Computed values

With PBEsol, we obtain for orthorhombic zinc metatitanate in Pnma, No. 62 a V/N of 9.8 A^3/atom.